## wurtzite-type AlN(0001) capacitor with N-terminated TiN(111) electrodes at zero bias, 8 cation monolayers, single-domain state, abrupt contacts to rs-TiN strained onto the film
LDA on r²SCAN+rVV10 geometries results
remark: the same calculation in HSE06 missed its lab check; an electrode reconstructed; sensitive to the k-mesh
Φ$_n$ (P pointing away from the interface): 2.52 eV
electron barrier height for polarization directed toward the interface: 2.87 eV
p-type Schottky barrier with polarisation pointing away from the interface: 1.82 eV
hole Schottky barrier height with polarization pointing toward the interface: 1.46 eV

## shorted ZrO$_2$-based FeCAP (Pca21 phase, (001) orientation) with CoSi$_2$(001) electrodes terminated by cobalt, thickness = 8 cation planes, misfit strain applied to the fluorite-type CoSi$_2$ electrodes, abrupt interfaces and a single domain assumed, polarization w.r.t. nonpolar cubic fluorite
PBEsol on r²SCAN+rVV10 geometries results
remark: the same calculation in HSE06 missed its lab check
Φ$_n$ (P pointing away from the interface): 1.26 eV
electron barrier height for polarization directed toward the interface: 2.26 eV
p-type Schottky barrier with polarisation pointing away from the interface: 2.61 eV
hole Schottky barrier height with polarization pointing toward the interface: 1.60 eV

## shorted Hf$_{0.5}$Zr$_{0.5}$O$_2$-based FeCAP (Pca21 phase, (001) orientation) with CoSi$_2$(001) electrodes terminated by silicon, 8-cation-layer single-domain film, chemically ordered alloy, fluorite-type CoSi$_2$ electrodes strained to match it, atomically abrupt interfaces, cubic fluorite as the polarization reference
TASK on r²SCAN+rVV10 geometries results
remark: the same calculation in HSE06 missed its lab check; the electrode is strained by up to 5.1%
Φ$_n$ (P pointing away from the interface): 1.90 eV
electron barrier height for polarization directed toward the interface: 1.84 eV
p-type Schottky barrier with polarisation pointing away from the interface: 3.41 eV
hole Schottky barrier height with polarization pointing toward the interface: 3.47 eV

## short-circuited Pt(001)/BaTiO$_3$(001)/Pt(001) capacitor with a tetragonal P4mm film, 21 cation planes thick, ending in BaO, fcc Pt strained to fit the film, abrupt single-domain model
r²SCAN+rVV10 results
remark: the same calculation in HSE06 missed its lab check
Φ$_n$ (P pointing away from the interface): 0.61 eV
electron barrier height for polarization directed toward the interface: 1.07 eV
p-type Schottky barrier with polarisation pointing away from the interface: 1.62 eV
hole Schottky barrier height with polarization pointing toward the interface: 1.17 eV